Computed values

formula	functional	remark	enthalpy of reaction at 298 K [eV]
reaction MoO2F2(g) + 6 HCOOH(g) → Mo(s) + 6 CO2(g) + 3 H2(g) + 2 H2O(g) + 2 HF(g)	ωB97M-V with measured sublimation enthalpies	this method missed its lab check	-1.63
reaction RuOF4(g) + 3 CO(g) → Ru(s) + 2 CF2O(g) + CO2(g)	ωB97M-V with measured sublimation enthalpies	this method missed its lab check	-6.25